Calculated properties

Task: estimate the optB88-vdW result for the (100) surface of Hf3CoGe2 (space group Pnma) (10.5 Å film).
Answer: density of states within about 0.2 eV of the Fermi level 0.714 states/eV per atom

Q: What does DFT (r2SCAN) give for the (1 0 0) surface of CrP2 (space group #12) (7.1 Å film)?
A: The density of states within about 0.2 eV of the Fermi level is 0.479 states/eV per atom.

Q: What does DFT (PBEsol) give for a film with its surfaces parallel to the (100) planes of Ni2PtTi2 (about 10 Å thick (on the ordered crystal's own axes))?
A: The density of states within about 0.2 eV of the Fermi level is 0.728 states/eV per atom.

Q: What does DFT (LDA) give for a film with its surfaces parallel to the (10-10) planes of SnAuSc (about 8 Å thick (on the ordered crystal's own axes), with Ag for the outermost Au)?
A: The density of states within about 0.2 eV of the Fermi level is 0.700 states/eV per atom.

Task: estimate the BEEF-vdW result for the (010) surface of Ba4TeI4 (space group C2/m) (7.3 Å film).
Answer: density of states within about 0.2 eV of the Fermi level 0.829 states/eV per atom

Q: What does hybrid DFT (HSE06) give for PdAg8 (space group I4/mmm)?
A: The density of states within about 0.2 eV of the Fermi level is 0.211 states/eV per atom.

Q: What does HSE12s give for the (1 1 0) surface of Ga2Rh3V (space group #123) (4.0 Å film)?
A: The density of states within about 0.2 eV of the Fermi level is 0.793 states/eV per atom.

Q: What does hybrid DFT (HSE06) give for the (1 1 0) surface of Au2YMg (space group #123) (9.6 Å film) (remark: doubtful)?
A: The density of states within about 0.2 eV of the Fermi level is 0.418 states/eV per atom.

Q: What does hybrid DFT (HSE06) give for the (1 0 0) surface of Mn3Ba2As2O2 (space group #139) (3.9 Å film) (remark: not the ground state)?
A: The density of states within about 0.2 eV of the Fermi level is 0.177 states/eV per atom, the spin polarisation near the Fermi level is -43.09 % and the largest spin moment on one atom is 4.116 μB.

Task: estimate the DFT (PBEsol) result for ordered CoGa0.75Al0.25 (space group #123).
Answer: density of states within about 0.2 eV of the Fermi level 0.655 states/eV per atom, shear modulus (Hill average) 88.48 GPa, Young's modulus (Hill average) 231.3 GPa, elastic constant C11 263.7 GPa, elastic constant C12 170.6 GPa and elastic constant C13 164.7 GPa

Q: What does r2SCAN+rVV10 give for the (11-20) surface of V4InGaC2 (space group P-6m2) (4.4 Å film) (remark: doubtful)?
A: The density of states within about 0.2 eV of the Fermi level is 0.417 states/eV per atom.

Q: What does HSE12s give for V5Cr4Zn (space group P4/mmm)?
A: The density of states within about 0.2 eV of the Fermi level is 0.616 states/eV per atom.

Q: What does BEEF-vdW give for the (100) surface of Au2Cu13 (space group P-1) (10.7 Å film)?
A: The density of states within about 0.2 eV of the Fermi level is 0.275 states/eV per atom.

Q: What does DFT (PBEsol) give for the (1 1 0) surface of Mo2Nb (space group #139) (9.0 Å film) (remark: doubtful)?
A: The density of states within about 0.2 eV of the Fermi level is 0.832 states/eV per atom.

Q: What does r2SCAN+SOC give for the (1 0 1) surface of Pd4Ti3 (space group #139) (9.6 Å film)?
A: The density of states within about 0.2 eV of the Fermi level is 0.710 states/eV per atom.

Task: estimate the DFT (PBEsol) result for the (1 0 0) surface of Ni2SrP2 (space group #139) (15.6 Å film).
Answer: density of states within about 0.2 eV of the Fermi level 0.640 states/eV per atom